DFT results

crystal & symmetry & system & method & remark & ionization potential [eV] & expt. \\
\hline
rhombohedral Zr2N2ClBr & R3m & nanosheet, 1 layer & PBE+D3(BJ) & doubtful & 6.6 & - \\
rhombohedral GaInN2 (gallium indium nitride) & R-3m & (10-10) surface, 5.4 Å film & HSE06 & - & 4.9 & - \\
lanthanum gallate & - & film with its surfaces parallel to the (100) planes, about 8 Å thick, with Se for the outermost O & PBEsol+D3(BJ) & - & 5.8 & - \\
orthorhombic SrCaGe (strontium calcium germanide) & Pnma & (100) surface, 8.2 Å film & r²SCAN & - & 2.2 & - \\
potassium chloride(001) slab & - & 15.6 Å film & PBE0@PBE & - & 7.7 & KCl (Fm-3m): ionisation energy 8.72 eV (photoelectric threshold) \\
rhombohedral TlAlSSe(11-20) slab & R3m & 3.7 Å film & LDA & - & 5.9 & - \\
In3Al2As5 & Imm2 & (100) surface, 4.2 Å film & HSE06@PBE & - & 5.7 & - \\
CdS & P63mc & (10-10) surface, 3.6 Å film & GGA-PBEsol & - & 5.8 & CdS (phase not stated): ionisation energy 7.26 eV (photothreshold) \\
InNbO4 & P2/c & (001) surface, 7.7 Å film & GGA-PBEsol & - & 6.6 & - \\
rhombohedral InAlAsSb(11-20) slab & R3m & 8.8 Å film & SCAN & - & 5.1 & - \\
argutite (germanium dioxide) & - & (100) surface, 9.0 Å film & HSE06@PBE & - & 9.8 & - \\
trigonal SnGe2SeTe2(11-20) slab & P3m1 & 6.3 Å film & GGA-PBE & - & 4.9 & - \\
monoclinic Al4As3F3(010) slab & Cm & 5.9 Å film & GGA-PBE & - & 5.5 & - \\
6H-ZnS & P63mc & (10-10) surface, 4.4 Å film & PBE+D4 & - & 4.9 & ZnS (phase not stated): ionisation energy 7.5 eV (photothreshold) \\
trigonal Rb2PdC2 (rubidium palladium carbide) & P-3m1 & (11-20) surface, 5.3 Å film & revPBE & - & 1.4 & - \\
aluminum antimonide(110) slab & - & 13.1 Å film & r²SCAN & - & 5.1 & ionisation energy 5.15 eV (single crystal, (110) face, photoelectric threshold) \\
Zn2SSe & R3m & (11-20) surface, 5.8 Å film & LDA & - & 5.9 & - \\
monoclinic zirconium titanate(010) slab & Pc & 5.0 Å film & GGA-PBEsol & - & 7.7 & - \\
CuAlH4 & Cmmm & (100) surface, 5.9 Å film & PBE+D3(BJ) & - & 4.7 & - \\
Al3GaSe2S2 & - & nanosheet & GGA-PBE & doubtful & 5.8 & - \\
NiAs-type MgTe & P63/mmc & (10-10) surface, 7.2 Å film & GGA-PBEsol & - & 5.6 & - \\
silver perrhenate scheelite(001) slab & - & 5.8 Å film & PW91 & - & 7.4 & - \\
CdI2-type hafnium disulfide & - & nanosheet, 2 layers & rVV10 & - & 6.5 & - \\
orthorhombic Li2PdO2 (lithium palladium oxide) & Immm & (010) surface, 5.7 Å film & GGA-PBEsol & - & 4.3 & - \\
2H-CuInO2 & P63/mmc & (11-20) surface, 8.2 Å film & LDA & - & 4.9 & - \\
zinc-blende aluminum phosphide(110) slab & - & 17.4 Å film & TPSS & - & 5.7 & - \\
Ga3AlP2As2 & Cm & (010) surface, 7.9 Å film & HSE06@PBE & - & 5.7 & - \\
trigonal HfSSe & P3m1 & nanosheet, 1 layer & r²SCAN & doubtful & 6.1 & - \\
monoclinic SnSi3 (tin silicide) & P2/m & (100) surface, 22.8 Å film, hydrogen-capped & r²SCAN & - & 4.4 & - \\
silver chloride & - & film with its surfaces parallel to the (001) planes, about 11 Å thick, with Li for the outermost Ag & r²SCAN & - & 5.7 & - \\
monoclinic Hf2TiS3Se3 & Cm & nanosheet, 2 layers & rev-vdW-DF2 & - & 5.7 & - \\
sodium sulfide & - & film with its surfaces parallel to the (111) planes, about 11 Å thick, with K for the outermost Na & PBE+D3(BJ) & - & 2.3 & - \\